Computed values

At the r²SCAN level, YNiCuZn (R3m) (under uniaxial strain of -2% in the [11-20] direction) shows a mean transverse normal strain of 0.710 %.
According to CHGNet 0.3.0 (machine-learned potential), PbGe3C2 (P3m1) (under biaxial strain of -2.25% in the (11-20) plane) (remark: doubtful: it relaxed to a cell whose proportions differ from the given one's by over 8%) has a V/N of 18.2 Å^3/atom.
According to HISS, C4H14Cl2CoN2O6 (P21/c) (remark: doubtful) has a conduction-band effective mass of 8.48 m_e.
According to PET-OMAD-S (machine-learned potential), A15 V3Pd (under uniaxial strain of +1% in the [111] direction) has an E_strained − E_unstrained of 0.833 meV/atom and a uniaxial stress σ (positive in tension) of 1.988 GPa.